Computed values

With HSE, we obtain for Ca on Hf's site next to Nb on Hf's site in monoclinic HfO2 (space group P21/c) (charge 0, spin 1/2, about C1 symmetry, nucleus: Nb with 7 O at 1.86 to 2.32 Å, part of the defect, 3.73 Å from the atom with the most spin) (remark: not checked against measurements; this charge is never the stable one) a ⁹³Nb quadrupole coupling constant e²Qq/h of -74.0 MHz and a nuclear quadrupole coupling asymmetry η of 0.46.